triclinic ZnMn2GaO6 (No. 1) / r2SCAN+U shifted to the HSE06 gap / calculated energy difference ΔE (absorption onset minus band gap): 0.39 eV / direct absorption onset at α = 10 μm⁻¹: 2.26 eV / direct absorption coefficient at 589 nm: 5.7 per μm / maximum theoretical PV efficiency for a 0.5-micrometer-thick absorber (direct absorption only): 20.8 %
orthorhombic YbIrGe (No. 62) / r2SCAN meta-GGA / Ge 4s electron count per atom (filled states): 1.2 / mean energy of the filled germanium 4s states measured from the Fermi level: -9.41 eV / Ge 4p electron count per atom (filled states): 2.8 / mean energy of the filled germanium 4p states measured from the Fermi level: -3.63 eV
cubic CuVO3 (No. 204) / r2SCAN meta-GGA / average Bader charge of Cu: 1.09 e / average Bader charge of V: 2.25 e / average Bader charge of O: -1.11 e
MnRhPdZn (F-43m) / r2SCAN meta-GGA / average atomic basin volume of manganese from Bader analysis: 10.5 Å³ / average atomic basin volume of rhodium from Bader analysis: 17.4 Å³ / average atomic basin volume of palladium from Bader analysis: 16.8 Å³ / average atomic basin volume of zinc from Bader analysis: 11.2 Å³
monoclinic EuMg2Al2N4 (No. 8) / r2SCAN meta-GGA / atomic volume: 12 Å³/atom
tetragonal MgPdAu2 (No. 123) / r2SCAN meta-GGA / B_0: 137 GPa
HfZrGe2 (Pmc21) / r2SCAN meta-GGA / average Bader charge of Hf: 1.38 e / average Bader charge of Zr: 1.37 e / average Bader charge of Ge: -1.38 e
monoclinic InGa2UBr8 (No. 10) / r2SCAN+rVV10 / formation energy: -1.0 eV per atom
triclinic (NO)(IF5)(NO3) (No. 2) / r2SCAN+rVV10 / elastic stiffness C45: 2.0 GPa / elastic stiffness C46: -2.0 GPa / elastic stiffness C56: 0.8 GPa
monoclinic C6H6N2O2 (No. 14) / r2SCAN+rVV10 / formation energy: -0.3 eV per atom
monoclinic Y3Ni4Ga2 (No. 12) / r2SCAN meta-GGA / imaginary part of the interband dielectric function at 0.5 eV: 88 / imaginary part of the interband dielectric function at 0.75 eV: 52 / imaginary part of the interband dielectric function at 1 eV: 31 / imaginary part of the interband dielectric function at 1.25 eV: 22 / imaginary part of the interband dielectric function at 1.5 eV: 19 / imaginary part of the interband dielectric function at 2 eV: 17
monoclinic Bi2Te3 (No. 12) / r2SCAN+rVV10 (remark: elastically unstable) / D_calc: 7.68 g/cc [experimental value: Bi2Te3 (tellurobismuthite, R-3m): density = 7.857 g/cm³ (calculated from X-ray cell)]
YAlCO (P63mc) / r2SCAN meta-GGA / formation energy: -1.8 eV per atom
Gd3InO6 (R-3) / HSE06 hybrid DFT / calculated bandgap: 5.0 eV
K3H2Br3 (C2/m) / HSE06 hybrid DFT / calculated direct band gap: 6.00 eV / calculated energy gap including spin-orbit interaction: 5.82 eV / calculated smallest direct gap including spin–orbit coupling (SOC): 5.84 eV
triclinic C4H7ON (No. 2) / r2SCAN+rVV10 / band gap pressure coefficient: -16.6 meV/GPa / calculated volume deformation potential of the band gap a_V: 0.20 eV / bulk modulus: 12.3 GPa